{"compound": "Si(111), with one CH3 on each top Si atom", "system": "etch step (*Si)3Si(CH3) + H2O(g) → (*Si)3Si(OH) + CH4(g) (H2O replacing CH3), cell area 1.15 nm²", "method": "transition-state theory on RPBE//r2SCAN+rVV10", "remark": "r2SCAN+rVV10 missed its lab check on barriers", "log10 r (r in s⁻¹ per free site) from the gas phase at 1 Torr, 25 °C": -52.4, "log10 r (r in s⁻¹ per free site) from the gas phase at 1 Torr, 250 °C": -29.0, "log10 r (r in s⁻¹ per free site) from the gas phase at 1 Torr, 600 °C": -16.5}
{"compound": "low-cristobalite SiO2(101) carrying 4.9 single silanol (≡Si–OH) sites per nm²", "system": "etch step (*O)3Si(SH) + HF(g) → (*O)2SiF(SH) + *OH (HF breaking the Si-O back bond), in-plane cell area of 1.63 nm²", "method": "transition-state theory on HSE06-D3(BJ)//r2SCAN+rVV10 with a CCSD(T) cluster correction", "remark": "r2SCAN+rVV10 missed its lab check on barriers", "log₁₀ of the barrier-crossing rate (s⁻¹ per free site) from the gas phase at 25 °C and 1 Torr": -15.0, "log₁₀ of the barrier-crossing rate (s⁻¹ per free site) from the gas phase at 250 °C and 1 Torr": -7.7, "log₁₀ of the barrier-crossing rate (s⁻¹ per free site) from the gas phase at 600 °C and 1 Torr": -3.7, "log10 of the forward rate constant (s⁻¹) at 25 °C, starting from the adsorbed reactant": -13.0, "log10 of the forward rate constant (s⁻¹) at 250 °C, starting from the adsorbed reactant": -2.3, "log10 of the forward rate constant (s⁻¹) at 600 °C, starting from the adsorbed reactant": 3.3}